First-principles data

formula  space group  case  functional  result
Ge2SbTe4  C2/m  start: PBEsol  G0W0 from PBEsol  quasiparticle residue ZF at the Fermi surface in G₀W₀ starting from PBEsol 0.707; G0W0/PBEsol relative band narrowing at EF -10 %; occupied quasiparticle bandwidth from one-shot GW on PBEsol 5.28 eV
LaHgPb  P6_3/mmc, #194  -  DFT (r2SCAN)  formation energy from the elements -0.68 eV/atom
Ag8Al  P-31m, #162  -  DFT (r2SCAN)  bulk modulus B0 106 GPa
CuHg2GaTe4  I-42m  (110) surface  r2SCAN+rVV10  surface energy per unit area 0.36 J/m^2